Calculated properties

Within HSE06 hybrid DFT, KSbP₂Se₆ (P2₁) is found to have a calculated least direct gap of 2.62 eV.
Within r2SCAN meta-GGA, wurtzite-derived zinc silicon nitride is found to have a density of 4.91 g/cm³, an energy above competing phases of -206 meV/atom and a cohesive energy of 4.90 eV/atom.
NbTaHfO₇ (P1) was studied in r2SCAN+rVV10, where its formation energy equals -3.24 eV per atom.
Within r2SCAN+U, FeMgF₆ (C2/c) (remark: the magnetic order is undecided) is found to have a magnetic moment of 0.00 μB per atom.
Within r2SCAN+rVV10, TlLiSe₂ (I4̄2d) is found to have a volume of 26.8 Å³ per atom.
In₃Zr (Pm3̄m) was studied in r2SCAN meta-GGA, where its calculated band gap equals 0.00 eV.
LiCaC2N (Pnma) was studied in r2SCAN+rVV10, where its volume equals 12.6 Å³ per atom.
Within r2SCAN with spin-orbit coupling in second variation, Fe₃W₂Si (P6₃/mmc) is found to have an orbital moment of the most magnetic atom in r2SCAN of 0.105 μB.